Task: estimate the AM05 result for Ca2Pd4InSn [No. 164] (remark: doubtful: it includes the strain energy of another functional's geometry).
Answer: ΔH_f -0.7 eV atom⁻¹

Q: What does DFT (PBEsol) give for FrCuAs [No. 12]?
A: The ΔH_f is -0.2 eV atom⁻¹.

Q: What does HSE06 hybrid DFT give for Ge3SiC [No. 8] (remark: doubtful: it includes the strain energy of another functional's geometry)?
A: The ΔH_f is 0.4 eV atom⁻¹.

Task: estimate the DFT-LDA result for MgCdI4 [P2/m].
Answer: ΔH_f -1.3 eV atom⁻¹